- hydroxylated (111)-oriented slab of bixbyite In₂O₃ with 3.4 bridged OH groups per nm², surface In atom (bonded to 5 O, and to Br of the adsorbate; 1.6 Å below the adsorbate-free surface's top heavy atom) beside reacted HBr (split into Br (on In) and H (on O)), coverage 0.56 per nm²: r2SCAN+rVV10 (remark: other products may be lower) shortest bond length In-O 2.08 Å, longest bond length In-O 2.34 Å, bond length In-Br (to the adsorbate) 2.65 Å